A S atom occupying a P lattice site (S$_\text{P}$) in SrRhPF (P4/nmm, no. 129) (1 in every 8 substituted) was studied in vdW-DF3-opt1 (remark: doubtful: it includes the strain energy of another functional's geometry), where its ΔE$_{sub}$ equals -0.14 eV. Within PET-OMat-S (machine-learned potential), an As atom occupying a Si lattice site (As$_\text{Si}$) in WMn$_{2}$Si (P4/mmm, no. 123) (1 in every 8 substituted) is found to have a ΔE$_{sub}$ of 1.49 eV. A C atom occupying a N lattice site (C$_\text{N}$) in In$_{5}$N$_{2}$As$_{3}$ (Cm, no. 8) (1 in every 6 substituted) was studied in GGA-PBEsol, where its ΔE$_{sub}$ equals 1.93 eV. A Cd atom occupying a Zn lattice site (Cd$_\text{Zn}$) (site 2 of 4) in BeZn$_{7}$Te$_{8}$ (Amm2, no. 38) (1 in every 14 substituted) was studied in PET-OMAD-S (machine-learned potential), where its ΔE$_{sub}$ equals 0.09 eV. Within DFT-LDA, an Al atom occupying a Zn lattice site (Al$_\text{Zn}$) (site 4 of 4) in Hg$_{2}$Zn$_{4}$STe$_{5}$ (P1, no. 1) (1 in every 12 substituted) (remark: doubtful: it includes the strain energy of another functional's geometry) is found to have a ΔE$_{sub}$ of 0.42 eV. Er substituting for Ag in L12 Pt3Ag (1 in 8) was studied in SevenNet-l3i5 (machine-learned potential), where its ΔE$_{sub}$ equals -4.67 eV. A Cl atom occupying a Te lattice site (Cl$_\text{Te}$) (site 2 of 7) in W$_{4}$STe$_{7}$ (Cm, no. 8) (1 in every 14 substituted) was studied in rVV10, where its ΔE$_{sub}$ equals 0.06 eV. Zr substituting for Sc (4-fold site) in Sc5Si2Sb (Fmmm) (1 in 20) was studied in GGA-PBEsol, where its ΔE$_{sub}$ equals -0.09 eV. A Bi-for-Al substitution in β1-Cu3Al (Fm-3m, No. 225) (1 of 8 replaced) was studied in DFT-LDA (remark: doubtful: it includes the strain energy of another functional's geometry), where its ΔE$_{sub}$ equals 2.43 eV. A Ni atom occupying a Si lattice site (Ni$_\text{Si}$) in SrRhCoSi$_{2}$ (I$\bar{4}$m2, no. 119) (1 in every 10 substituted) was studied in HSE, where its ΔE$_{sub}$ equals 2.54 eV. Within HSE, As substituting for N in MgCN2 (R-3m) (1 in 32) (remark: doubtful: it includes the strain energy of another functional's geometry) is found to have a ΔE$_{sub}$ of 4.36 eV. Within PET-OMat-S (machine-learned potential), a Si atom occupying a Ga lattice site (Si$_\text{Ga}$) in Pt$_{3}$GaO$_{8}$ (R$\bar{3}$m, no. 166) (1 in every 4 substituted) (remark: doubtful: it includes the strain energy of another functional's geometry) is found to have a ΔE$_{sub}$ of -3.21 eV.